{"compound": "ordered Zn0.75Cd0.25O", "space_group": "Pm-3m", "method": "DFT (PBE)", "elastic-constant Debye temperature TD [K]": 418.7}
{"compound": "palladium diselenide (PdSe2)", "space_group": "Pa-3", "system": "(010) facet, 12.5 Å thin film", "method": "DFT (PBEsol)", "calculated electronic band gap [eV]": 0.00, "experiment": "PdSe2 (orthorhombic, Pbca): band gap 0.4 eV (polycrystal, thermal gap, p-type)"}
{"compound": "ordered Zr0.5Ti0.5Si", "space_group": "P2_1/m", "method": "DFT (PBE)", "unit-cell edge length a [angstrom]": 5.181, "lattice parameter b [angstrom]": 3.725, "lattice parameter c [angstrom]": 6.808, "crystal density [g/cm^3]": 4.937, "average nearest-neighbour interatomic distance [angstrom]": 2.551, "angle β between the conventional lattice vectors a and c [deg]": 91.14}
{"compound": "ZrTi2", "space_group": "P-6m2", "system": "(11-20) facet, 4.7 Å thin film", "method": "DFT (r2SCAN)", "average nearest-neighbour interatomic distance [angstrom]": 2.757, "extent of the slab's atomic coordinates along the surface normal [angstrom]": 2.986, "shortest interatomic distance [angstrom]": 2.725}